| compound | space group | functional | result |
|---|---|---|---|
| C19H17NS2 | P-1, no. 2 | r²SCAN+rVV10 | mean Bader charge (C) 0.01 e; mean Bader charge (H) 0.06 e; mean Bader charge (N) -1.30 e; mean Bader charge (S) 0.07 e |
| Ta4CoNi | I422, no. 97 | DFT (r2SCAN) | quadrupole coupling size (Co) 24.0 MHz; highest NQR line (Co) 5.13 MHz; field gradient Vzz (Ni) 2.13 ×10²¹ V/m²; field gradient's asymmetry (Ni) 0.00; quadrupole coupling size (Ni) 8.36 MHz; highest NQR line (Ni) 4.18 MHz |
| PbMnCl4 | I4_1/amd, no. 141 | r²SCAN+U+rVV10 shifted to the HSE06 gap | refractive index at long wavelengths 1.88; electronic permittivity 3.53; refractive index at 589 nm 1.93; birefringence at long wavelengths 0.018; birefringence at 589 nm 0.016; Abbe number 23 |
| CoSn | Pnma, no. 62 | DFT (r2SCAN) | bulk modulus 99 GPa |
| Zr4As3 | I-43d, no. 220 | DFT (r2SCAN) | interband ε2 (3 eV) 9.7; interband ε2 (5 eV) 11 |
| Ag3Se2 | P-421m | DFT (r2SCAN) | volume 23.0 Å³ per atom |
| Ca3Cd2In | Cmmm, no. 65 | DFT (r2SCAN) | unscreened plasma energy of free electrons 5.77 eV; least unscreened plasma energy over polarisations 5.61 eV; lowest plasmon 10.03 eV; plasmonic quality −ε1/ε2 at 633 nm 0.22; sunlight absorbed by an opaque piece 32 %; daylight through a 10 nm film 35 % |
| o-Ni4B3 | - | DFT (r2SCAN) | permittivity at 633 nm (ε1) -2.4; permittivity at 633 nm (ε2) 26 |